First-principles data

Nb3TeICl6 [P3m1, #156]
functional: r2SCAN+rVV10
ab-plane hole mass: 9.2 m₀
m*_h,∥c: 5.0 m₀

IrRu2Y3 [P4/mmm, #123]
functional: r²SCAN
ε_1 at 633 nm: -2.8
ε_2 at 633 nm: 11